Relaxed structures from a DFT study of these cases:
- a layer of atomic O on the Pd(111) surface; 5.0 O atoms/nm²
- subsurface interstitial O under the Pd(111) surface
- inward diffusion of O at the Pd(111) surface
- outward diffusion of O at the Pd(111) surface
- the transition state for diffusion of O into the Pd(111) surface

They can include metastable forms, forms that only their symmetry keeps from distorting, and reference structures, such as a clean host or a free molecule. Many lattices were held, and may come from another functional. Learned potentials proposed many of the starting structures, and made any amorphous part.

A slab (3 O and 54 Pd atoms), relaxed in rev-vdW-DF2 with the first 18 atoms held:
57
Lattice="8.2915 0 0 -4.1457 7.1806 0 0 0 24.8" pbc="T T F"
Pd 0 1.596 5.5
Pd 2.764 1.596 5.5
Pd 5.528 1.596 5.5
Pd -1.382 3.989 5.5
Pd 1.382 3.989 5.5
Pd 4.146 3.989 5.5
Pd -2.764 6.383 5.5
Pd 0 6.383 5.5
Pd 2.764 6.383 5.5
Pd 1.382 0.798 7.757
Pd 4.146 0.798 7.757
Pd 6.91 0.798 7.757
Pd 0 3.191 7.757
Pd 2.764 3.191 7.757
Pd 5.528 3.191 7.757
Pd -1.382 5.585 7.757
Pd 1.382 5.585 7.757
Pd 4.146 5.585 7.757
Pd 2.762 0 10.003
Pd 5.528 0 10.003
Pd 1.382 2.394 10.003
Pd 4.145 2.392 10.003
Pd 6.908 2.394 10.003
Pd -2.764 4.787 10.003
Pd -0.001 4.786 10.002
Pd 2.762 4.787 10.003
Pd 4.145 7.179 10.003
Pd 0 1.595 12.253
Pd 2.763 1.595 12.257
Pd 5.527 1.595 12.257
Pd -1.382 3.989 12.257
Pd 1.382 3.989 12.257
Pd 4.145 3.989 12.253
Pd -2.764 6.382 12.257
Pd 0 6.382 12.253
Pd 2.763 6.382 12.257
Pd 1.391 0.792 14.517
Pd 4.146 0.808 14.516
Pd 6.9 0.792 14.516
Pd 0 3.201 14.516
Pd 2.754 3.185 14.516
Pd 5.537 3.185 14.517
Pd -1.391 5.579 14.516
Pd 1.391 5.579 14.517
Pd 4.146 5.595 14.516
Pd 2.733 0.016 16.79
Pd 5.557 0.017 16.79
Pd 1.411 2.41 16.79
Pd 4.145 2.358 16.79
Pd 6.879 2.41 16.79
Pd -2.734 4.804 16.79
Pd 0 4.752 16.79
Pd 2.733 4.804 16.79
Pd 4.145 7.145 16.79
O -0.001 1.595 17.937
O 4.145 3.988 17.937
O -0.001 6.382 17.937

A slab (3 O and 54 Pd atoms), relaxed in rev-vdW-DF2 with the first 18 atoms held:
57
Lattice="8.2915 0 0 -4.1457 7.1806 0 0 0 24.8" pbc="T T F"
Pd 0 1.596 5.5
Pd 2.764 1.596 5.5
Pd 5.528 1.596 5.5
Pd -1.382 3.989 5.5
Pd 1.382 3.989 5.5
Pd 4.146 3.989 5.5
Pd -2.764 6.383 5.5
Pd 0 6.383 5.5
Pd 2.764 6.383 5.5
Pd 1.382 0.798 7.757
Pd 4.146 0.798 7.757
Pd 6.91 0.798 7.757
Pd 0 3.191 7.757
Pd 2.764 3.191 7.757
Pd 5.528 3.191 7.757
Pd -1.382 5.585 7.757
Pd 1.382 5.585 7.757
Pd 4.146 5.585 7.757
Pd 2.761 0.001 10.003
Pd 5.528 0 10.003
Pd -1.38 2.395 9.998
Pd 1.384 2.393 10.002
Pd 4.146 2.395 10.007
Pd -2.763 4.789 10.004
Pd 0 4.787 9.997
Pd 2.764 4.79 10.003
Pd 4.144 7.18 10.005
Pd -0.001 1.591 12.246
Pd 1.386 3.991 12.248
Pd 2.772 1.594 12.26
Pd 5.529 1.596 12.259
Pd -1.387 3.989 12.251
Pd 4.148 3.991 12.264
Pd -2.767 6.379 12.261
Pd 0 6.384 12.252
Pd 2.762 6.38 12.267
Pd 1.37 0.79 14.493
Pd 4.143 0.797 14.543
Pd 6.92 0.785 14.517
Pd -0.002 3.186 14.466
Pd 2.758 3.188 14.519
Pd 5.531 3.192 14.545
Pd -1.395 5.576 14.507
Pd 1.388 5.576 14.518
Pd 4.152 5.59 14.551
Pd 1.415 2.426 16.75
Pd -0.003 4.792 16.729
Pd 2.821 0.024 16.76
Pd 4.145 2.322 16.79
Pd 6.869 2.406 16.754
Pd 2.692 4.825 16.811
Pd 1.364 7.165 16.763
Pd -2.711 4.729 16.908
Pd 4.079 7.158 16.938
O -0.012 1.731 17.949
O 4.036 3.914 17.949
O -2.641 6.411 17.974

A slab (3 O and 54 Pd atoms), relaxed in rev-vdW-DF2 with the first 18 atoms held:
57
Lattice="8.2915 0 0 -4.1457 7.1806 0 0 0 24.8" pbc="T T F"
Pd 0 1.596 5.5
Pd 2.764 1.596 5.5
Pd 5.528 1.596 5.5
Pd -1.382 3.989 5.5
Pd 1.382 3.989 5.5
Pd 4.146 3.989 5.5
Pd -2.764 6.383 5.5
Pd 0 6.383 5.5
Pd 2.764 6.383 5.5
Pd 1.382 0.798 7.757
Pd 4.146 0.798 7.757
Pd 6.91 0.798 7.757
Pd 0 3.191 7.757
Pd 2.764 3.191 7.757
Pd 5.528 3.191 7.757
Pd -1.382 5.585 7.757
Pd 1.382 5.585 7.757
Pd 4.146 5.585 7.757
Pd 2.763 0.001 10.002
Pd 5.529 0.001 10.002
Pd 1.383 2.394 9.997
Pd 4.146 2.393 10.007
Pd 6.908 2.394 9.998
Pd -2.764 4.787 10.005
Pd 0 4.787 10.001
Pd 2.764 4.787 10.005
Pd 4.146 7.177 10.003
Pd 0 1.591 12.235
Pd 2.765 1.597 12.26
Pd 5.527 1.597 12.26
Pd -1.387 3.99 12.252
Pd 1.388 3.99 12.252
Pd 4.146 3.984 12.269
Pd -2.761 6.377 12.262
Pd 0 6.381 12.254
Pd 2.762 6.377 12.262
Pd 1.383 0.79 14.498
Pd 4.146 0.806 14.51
Pd 6.909 0.79 14.498
Pd 0 3.186 14.454
Pd -1.397 5.577 14.532
Pd 1.397 5.577 14.532
Pd 4.146 5.594 14.526
Pd 2.766 3.183 14.553
Pd 5.526 3.183 14.553
Pd 0 4.78 16.732
Pd -1.394 2.431 16.754
Pd 1.395 2.431 16.754
Pd -2.729 4.83 16.805
Pd 2.729 4.83 16.805
Pd -1.376 7.151 16.792
Pd 1.376 7.151 16.792
Pd 4.146 7.171 16.801
Pd 4.146 2.384 16.972
O 0 1.627 17.937
O 4.146 4.117 18.005
O 4.146 0.679 18.054

A slab (3 O and 54 Pd atoms), relaxed in rev-vdW-DF2 with the first 18 atoms held:
57
Lattice="8.2915 0 0 -4.1457 7.1806 0 0 0 24.8" pbc="T T F"
Pd 0 1.596 5.5
Pd 2.764 1.596 5.5
Pd 5.528 1.596 5.5
Pd -1.382 3.989 5.5
Pd 1.382 3.989 5.5
Pd 4.146 3.989 5.5
Pd -2.764 6.383 5.5
Pd 0 6.383 5.5
Pd 2.764 6.383 5.5
Pd 1.382 0.798 7.757
Pd 4.146 0.798 7.757
Pd 6.91 0.798 7.757
Pd 0 3.191 7.757
Pd 2.764 3.191 7.757
Pd 5.528 3.191 7.757
Pd -1.382 5.585 7.757
Pd 1.382 5.585 7.757
Pd 4.146 5.585 7.757
Pd -1.38 2.395 10.001
Pd 1.379 2.395 10.001
Pd 4.146 2.392 10
Pd -2.763 4.787 10.006
Pd 0 4.786 10.007
Pd 2.763 4.787 10.006
Pd -1.384 7.178 10.002
Pd 1.384 7.178 10.001
Pd 4.145 7.177 10.009
Pd 2.764 1.602 12.245
Pd 5.527 1.602 12.245
Pd 0 1.595 12.251
Pd -1.381 3.994 12.263
Pd 1.381 3.994 12.263
Pd 4.146 3.989 12.262
Pd -2.764 6.377 12.27
Pd 0 6.38 12.255
Pd 2.764 6.377 12.27
Pd 4.146 0.703 14.47
Pd 1.379 0.806 14.499
Pd 6.913 0.805 14.499
Pd 0 3.188 14.501
Pd 2.668 3.252 14.54
Pd 5.623 3.252 14.539
Pd -1.392 5.576 14.539
Pd 1.392 5.576 14.539
Pd 4.146 5.611 14.563
O 4.146 2.377 15.577
Pd 0 0.013 16.811
Pd -1.415 2.453 16.827
Pd 1.414 2.453 16.828
Pd 0 4.834 16.78
Pd -1.362 7.179 16.784
Pd 1.362 7.179 16.785
Pd -2.704 4.867 16.893
Pd 2.704 4.867 16.893
Pd 4.145 2.135 17.661
O 0 1.626 17.985
O 4.146 4.103 18.023

A slab (3 O and 54 Pd atoms), relaxed in rev-vdW-DF2 with the first 18 atoms held:
57
Lattice="8.2915 0 0 -4.1457 7.1806 0 0 0 24.8" pbc="T T F"
Pd 0 1.596 5.5
Pd 2.764 1.596 5.5
Pd 5.528 1.596 5.5
Pd -1.382 3.989 5.5
Pd 1.382 3.989 5.5
Pd 4.146 3.989 5.5
Pd -2.764 6.383 5.5
Pd 0 6.383 5.5
Pd 2.764 6.383 5.5
Pd 1.382 0.798 7.757
Pd 4.146 0.798 7.757
Pd 6.91 0.798 7.757
Pd 0 3.191 7.757
Pd 2.764 3.191 7.757
Pd 5.528 3.191 7.757
Pd -1.382 5.585 7.757
Pd 1.382 5.585 7.757
Pd 4.146 5.585 7.757
Pd 5.532 0.002 10.022
Pd 8.29 0.001 10.028
Pd 1.379 2.391 10.008
Pd 4.149 2.388 10.005
Pd 6.91 2.391 10.028
Pd -2.748 4.796 9.987
Pd -0.015 4.795 9.987
Pd 2.761 4.792 10.004
Pd -1.382 7.163 9.987
Pd 2.764 1.429 12.23
Pd 1.239 4.071 12.23
Pd 4.293 4.073 12.22
Pd -0.005 1.592 12.301
Pd 5.526 1.595 12.305
Pd -1.384 3.996 12.291
Pd -2.758 6.376 12.291
Pd -0.009 6.376 12.278
Pd 2.764 6.379 12.305
O 2.771 3.194 13.07
Pd 6.901 0.79 14.54
Pd 1.373 0.804 14.585
Pd 4.136 0.805 14.594
Pd 0.003 3.176 14.585
Pd 5.521 3.174 14.637
Pd -1.403 5.57 14.583
Pd 1.386 5.569 14.595
Pd 4.129 5.584 14.638
Pd 2.769 3.191 15.044
Pd -0.009 4.795 16.83
Pd -1.378 7.166 16.83
Pd 1.335 7.152 16.817
Pd 6.841 2.378 16.862
Pd -2.721 4.81 16.891
Pd 4.1 7.127 16.862
Pd 1.337 2.366 17.081
Pd 4.13 2.274 17.159
Pd 2.654 4.831 17.159
O -0.14 1.513 18.094
O 4.206 4.022 18.102

A slab (3 O and 54 Pd atoms), relaxed in rev-vdW-DF2 with the first 18 atoms held:
57
Lattice="8.2915 0 0 -4.1457 7.1806 0 0 0 24.8" pbc="T T F"
Pd 0 1.596 5.5
Pd 2.764 1.596 5.5
Pd 5.528 1.596 5.5
Pd -1.382 3.989 5.5
Pd 1.382 3.989 5.5
Pd 4.146 3.989 5.5
Pd -2.764 6.383 5.5
Pd 0 6.383 5.5
Pd 2.764 6.383 5.5
Pd 1.382 0.798 7.757
Pd 4.146 0.798 7.757
Pd 6.91 0.798 7.757
Pd 0 3.191 7.757
Pd 2.764 3.191 7.757
Pd 5.528 3.191 7.757
Pd -1.382 5.585 7.757
Pd 1.382 5.585 7.757
Pd 4.146 5.585 7.757
Pd 2.762 -0.001 10.034
Pd -1.358 2.409 9.958
Pd 1.384 2.397 10.02
Pd 4.12 2.408 9.962
Pd -2.762 4.79 10.035
Pd 0.003 4.787 10.022
Pd 2.764 4.788 10.026
Pd -4.144 7.179 10.031
Pd 1.382 7.152 9.961
Pd 5.53 1.598 12.031
Pd 0.006 1.596 12.279
Pd 2.769 1.592 12.308
Pd -1.384 3.996 12.302
Pd 1.389 3.988 12.302
Pd 4.147 3.99 12.309
Pd -2.764 6.377 12.323
Pd 0.001 6.378 12.303
Pd 2.769 6.37 12.305
O 5.509 1.608 13.983
Pd 0 3.19 14.54
Pd 7.085 0.687 14.646
Pd 1.376 0.781 14.591
Pd 2.758 3.186 14.61
Pd -1.398 5.596 14.644
Pd 1.394 5.564 14.596
Pd 3.973 0.701 14.74
Pd 5.532 3.397 14.739
Pd 4.163 5.589 14.662
Pd 1.388 2.402 16.85
Pd 0 4.802 16.844
Pd 6.862 2.429 16.902
Pd 2.702 4.808 16.919
Pd 1.362 7.154 16.876
Pd 4.116 2.298 16.977
Pd -2.713 4.842 17.041
Pd -1.392 7.14 16.963
Pd 4.158 7.133 16.976
O -0.008 1.622 18.052
O 4.109 3.966 18.058

A slab (3 O and 54 Pd atoms), relaxed in rev-vdW-DF2 with the first 18 atoms held:
57
Lattice="8.2915 0 0 -4.1457 7.1806 0 0 0 24.8" pbc="T T F"
Pd 0 1.596 5.5
Pd 2.764 1.596 5.5
Pd 5.528 1.596 5.5
Pd -1.382 3.989 5.5
Pd 1.382 3.989 5.5
Pd 4.146 3.989 5.5
Pd -2.764 6.383 5.5
Pd 0 6.383 5.5
Pd 2.764 6.383 5.5
Pd 1.382 0.798 7.757
Pd 4.146 0.798 7.757
Pd 6.91 0.798 7.757
Pd 0 3.191 7.757
Pd 2.764 3.191 7.757
Pd 5.528 3.191 7.757
Pd -1.382 5.585 7.757
Pd 1.382 5.585 7.757
Pd 4.146 5.585 7.757
Pd 0 0 10.025
Pd -1.369 2.401 9.994
Pd 1.37 2.401 9.994
Pd 4.146 2.394 9.986
Pd -2.753 4.796 10.004
Pd 0 4.789 10.02
Pd 2.753 4.796 10.004
Pd -1.384 7.168 9.997
Pd 1.384 7.167 9.996
Pd 2.695 1.567 12.204
Pd 5.596 1.566 12.202
Pd 4.145 4.087 12.232
Pd 0 1.608 12.279
Pd -1.38 4.006 12.306
Pd 1.379 4.007 12.305
Pd -2.761 6.387 12.303
Pd 0 6.386 12.303
Pd 2.761 6.387 12.303
O 4.149 2.376 13.457
Pd 1.379 0.807 14.558
Pd 6.911 0.808 14.558
Pd -0.001 3.192 14.55
Pd -1.396 5.598 14.616
Pd 1.396 5.597 14.616
Pd 4.145 5.613 14.634
Pd 4.144 0.733 14.73
Pd 2.684 3.253 14.739
Pd 5.606 3.255 14.742
Pd -0.001 4.796 16.84
Pd 1.391 2.395 16.909
Pd 6.899 2.395 16.911
Pd -1.373 7.145 16.91
Pd 1.372 7.145 16.91
Pd 4.145 7.148 16.863
Pd 4.145 2.296 17.01
Pd -2.705 4.833 16.997
Pd 2.704 4.833 16.995
O 0 1.555 18.067
O 4.145 3.98 18.063

A slab (3 O and 54 Pd atoms), relaxed in rev-vdW-DF2 with the first 18 atoms held:
57
Lattice="8.2915 0 0 -4.1457 7.1806 0 0 0 24.8" pbc="T T F"
Pd 0 1.596 5.5
Pd 2.764 1.596 5.5
Pd 5.528 1.596 5.5
Pd -1.382 3.989 5.5
Pd 1.382 3.989 5.5
Pd 4.146 3.989 5.5
Pd -2.764 6.383 5.5
Pd 0 6.383 5.5
Pd 2.764 6.383 5.5
Pd 1.382 0.798 7.757
Pd 4.146 0.798 7.757
Pd 6.91 0.798 7.757
Pd 0 3.191 7.757
Pd 2.764 3.191 7.757
Pd 5.528 3.191 7.757
Pd -1.382 5.585 7.757
Pd 1.382 5.585 7.757
Pd 4.146 5.585 7.757
Pd 2.765 0.007 10.009
Pd 5.545 0.01 9.984
Pd 8.276 0.009 9.98
Pd 1.388 2.397 10.027
Pd 4.145 2.396 10.03
Pd 6.909 2.375 9.98
Pd 0.007 4.784 10.009
Pd 2.765 4.785 10.03
Pd 5.527 4.786 10.01
Pd -1.378 3.812 12.224
Pd -2.915 6.473 12.224
Pd 0.156 6.472 12.23
Pd -0.004 1.593 12.267
Pd 2.776 1.607 12.316
Pd 5.533 1.593 12.289
Pd 1.398 3.994 12.316
Pd 4.15 3.991 12.316
Pd 2.765 6.388 12.289
O -1.384 5.583 13.026
Pd 6.918 0.802 14.541
Pd 1.402 0.803 14.57
Pd 4.152 0.818 14.644
Pd 0.015 3.205 14.57
Pd 2.772 3.196 14.603
Pd 5.55 3.205 14.633
Pd 1.403 5.579 14.644
Pd 4.169 5.596 14.633
Pd -1.356 5.599 14.995
Pd -1.394 2.42 16.852
Pd 1.421 2.415 16.866
Pd 4.154 2.351 16.92
Pd 2.731 4.814 16.92
Pd -4.128 7.155 16.852
Pd 1.376 7.176 16.854
Pd 2.804 0.03 17.054
Pd -2.722 4.81 17.097
Pd 0.048 4.805 17.054
O 0.004 1.597 18.013
O 4.085 3.954 18.1

A slab (3 O and 54 Pd atoms), relaxed in rev-vdW-DF2 with the first 18 atoms held:
57
Lattice="8.2915 0 0 -4.1457 7.1806 0 0 0 24.8" pbc="T T F"
Pd 0 1.596 5.5
Pd 2.764 1.596 5.5
Pd 5.528 1.596 5.5
Pd -1.382 3.989 5.5
Pd 1.382 3.989 5.5
Pd 4.146 3.989 5.5
Pd -2.764 6.383 5.5
Pd 0 6.383 5.5
Pd 2.764 6.383 5.5
Pd 1.382 0.798 7.757
Pd 4.146 0.798 7.757
Pd 6.91 0.798 7.757
Pd 0 3.191 7.757
Pd 2.764 3.191 7.757
Pd 5.528 3.191 7.757
Pd -1.382 5.585 7.757
Pd 1.382 5.585 7.757
Pd 4.146 5.585 7.757
Pd 2.763 0.004 9.999
Pd 5.527 0 10.006
Pd 8.289 0.001 9.999
Pd 1.385 2.396 10.004
Pd 4.146 2.396 10.01
Pd 6.909 2.391 9.999
Pd -2.764 4.787 10.001
Pd 0.003 4.785 9.999
Pd 2.766 4.787 10.009
Pd 0.001 1.597 12.242
Pd -1.388 3.98 12.237
Pd -2.775 6.383 12.237
Pd 0.001 6.384 12.249
Pd 2.772 1.597 12.266
Pd 5.525 1.599 12.263
Pd 1.387 3.997 12.266
Pd 4.152 3.993 12.283
Pd 2.765 6.38 12.263
Pd -1.394 5.578 14.428
Pd 1.389 0.8 14.49
Pd 4.173 0.824 14.541
Pd 6.93 0.81 14.491
Pd 0.005 3.197 14.49
Pd 2.763 3.191 14.54
Pd 1.418 5.596 14.541
Pd 5.542 3.207 14.586
Pd 4.166 5.591 14.586
O -1.517 5.508 16.461
Pd 5.55 0.013 16.762
Pd 1.397 2.402 16.791
Pd 4.133 2.371 16.836
Pd 6.879 2.416 16.811
Pd 2.738 4.788 16.836
Pd 4.15 7.143 16.812
Pd 2.824 0.206 16.89
Pd 0.208 4.737 16.89
Pd 5.342 4.68 17.399
O 0 1.596 17.97
O 3.823 3.803 18.224

A slab (3 O and 54 Pd atoms), relaxed in rev-vdW-DF2 with the first 18 atoms held:
57
Lattice="8.2915 0 0 -4.1457 7.1806 0 0 0 24.8" pbc="T T F"
Pd 0 1.596 5.5
Pd 2.764 1.596 5.5
Pd 5.528 1.596 5.5
Pd -1.382 3.989 5.5
Pd 1.382 3.989 5.5
Pd 4.146 3.989 5.5
Pd -2.764 6.383 5.5
Pd 0 6.383 5.5
Pd 2.764 6.383 5.5
Pd 1.382 0.798 7.757
Pd 4.146 0.798 7.757
Pd 6.91 0.798 7.757
Pd 0 3.191 7.757
Pd 2.764 3.191 7.757
Pd 5.528 3.191 7.757
Pd -1.382 5.585 7.757
Pd 1.382 5.585 7.757
Pd 4.146 5.585 7.757
Pd 2.763 0.002 9.998
Pd 5.53 0.002 10.002
Pd -1.382 2.396 9.999
Pd 1.385 2.395 10.002
Pd 4.147 2.396 10.007
Pd -2.762 4.788 10.012
Pd 0.001 4.785 9.998
Pd 2.767 4.787 10.007
Pd -4.144 7.179 9.999
Pd 0.001 1.596 12.238
Pd 0.002 6.384 12.236
Pd 2.766 1.596 12.255
Pd 5.528 1.605 12.257
Pd -1.389 3.984 12.262
Pd 1.384 3.991 12.255
Pd 4.151 3.993 12.284
Pd -2.772 6.38 12.262
Pd 2.772 6.379 12.257
Pd 1.381 0.795 14.496
Pd 4.149 0.813 14.502
Pd 6.916 0.802 14.482
Pd -0.003 3.192 14.496
Pd 2.753 3.185 14.524
Pd -1.399 5.575 14.482
Pd 1.397 5.581 14.502
Pd 5.533 3.217 14.6
Pd 4.171 5.577 14.6
Pd -0.039 4.763 16.724
Pd -1.423 7.159 16.724
Pd 1.355 7.165 16.71
Pd 4.098 2.307 16.787
Pd 1.353 2.377 16.786
Pd 6.819 2.404 16.796
Pd 2.665 4.79 16.787
Pd 4.109 7.098 16.797
Pd -2.746 4.798 17.748
O -0.06 1.562 17.943
O 3.887 3.839 18.02
O -1.091 5.753 18.092

A slab (3 O and 54 Pd atoms), relaxed in rev-vdW-DF2 with the first 18 atoms held:
57
Lattice="8.2915 0 0 -4.1457 7.1806 0 0 0 24.8" pbc="T T F"
Pd 0 1.596 5.5
Pd 2.764 1.596 5.5
Pd 5.528 1.596 5.5
Pd -1.382 3.989 5.5
Pd 1.382 3.989 5.5
Pd 4.146 3.989 5.5
Pd -2.764 6.383 5.5
Pd 0 6.383 5.5
Pd 2.764 6.383 5.5
Pd 1.382 0.798 7.757
Pd 4.146 0.798 7.757
Pd 6.91 0.798 7.757
Pd 0 3.191 7.757
Pd 2.764 3.191 7.757
Pd 5.528 3.191 7.757
Pd -1.382 5.585 7.757
Pd 1.382 5.585 7.757
Pd 4.146 5.585 7.757
Pd 0 0.003 10.033
Pd 2.763 0 10.018
Pd 5.528 0 10.018
Pd -1.379 2.392 10.033
Pd 1.379 2.392 10.033
Pd 4.146 2.366 9.964
Pd -2.74 4.801 9.964
Pd 0 4.787 10.018
Pd 2.739 4.801 9.964
Pd 4.146 3.99 12.046
Pd 0 1.596 12.317
Pd 2.764 1.593 12.3
Pd 5.527 1.593 12.3
Pd -1.38 3.991 12.3
Pd 1.379 3.991 12.3
Pd -2.762 6.385 12.3
Pd 0 6.383 12.287
Pd 2.761 6.385 12.3
O 4.145 3.99 14.011
Pd 1.366 0.808 14.61
Pd 4.145 0.8 14.576
Pd 6.925 0.808 14.611
Pd -0.001 3.174 14.611
Pd -1.383 5.585 14.576
Pd 1.383 5.585 14.576
Pd 2.561 3.076 14.686
Pd 5.729 3.076 14.687
Pd 4.146 5.82 14.686
Pd -0.001 4.814 16.835
Pd -1.36 7.169 16.834
Pd 1.359 7.169 16.835
Pd 4.145 2.316 16.927
Pd -2.696 4.828 16.928
Pd 2.695 4.828 16.927
Pd 0 0.001 16.995
Pd -1.383 2.395 16.995
Pd 1.382 2.395 16.994
O 4.145 3.991 18.001
O 0 1.597 18.196

A slab (3 O and 54 Pd atoms), relaxed in rev-vdW-DF2 with the first 18 atoms held:
57
Lattice="8.2915 0 0 -4.1457 7.1806 0 0 0 24.8" pbc="T T F"
Pd 0 1.596 5.5
Pd 2.764 1.596 5.5
Pd 5.528 1.596 5.5
Pd -1.382 3.989 5.5
Pd 1.382 3.989 5.5
Pd 4.146 3.989 5.5
Pd -2.764 6.383 5.5
Pd 0 6.383 5.5
Pd 2.764 6.383 5.5
Pd 1.382 0.798 7.757
Pd 4.146 0.798 7.757
Pd 6.91 0.798 7.757
Pd 0 3.191 7.757
Pd 2.764 3.191 7.757
Pd 5.528 3.191 7.757
Pd -1.382 5.585 7.757
Pd 1.382 5.585 7.757
Pd 4.146 5.585 7.757
Pd 1.384 2.395 10.003
Pd 4.146 2.394 10.007
Pd 6.908 2.395 10.003
Pd -2.764 4.787 10.007
Pd 0 4.789 10
Pd 2.765 4.787 10.007
Pd -1.38 7.179 10
Pd 1.38 7.179 10
Pd 4.146 7.178 10.003
Pd 0.001 1.595 12.238
Pd 2.769 1.593 12.256
Pd 5.524 1.593 12.257
Pd -1.382 3.994 12.256
Pd 1.383 3.994 12.257
Pd 4.147 3.989 12.279
Pd -2.759 6.38 12.257
Pd 0.001 6.383 12.26
Pd 2.76 6.379 12.257
Pd 1.373 0.804 14.491
Pd 4.147 0.812 14.542
Pd 6.921 0.804 14.491
Pd 0.001 3.179 14.491
Pd -1.393 5.578 14.542
Pd 1.395 5.578 14.542
Pd 2.674 3.138 14.569
Pd 5.62 3.139 14.569
Pd 4.147 5.69 14.569
O 4.147 3.989 15.602
Pd 1.42 2.415 16.831
Pd 6.874 2.414 16.832
Pd 0.001 4.81 16.767
Pd 4.147 7.139 16.832
Pd -1.361 7.169 16.767
Pd 1.363 7.169 16.767
Pd 4.147 2.221 17.253
Pd -2.613 4.874 17.253
Pd 2.615 4.874 17.253
O 0.001 1.596 17.982
O 4.146 3.989 18.191
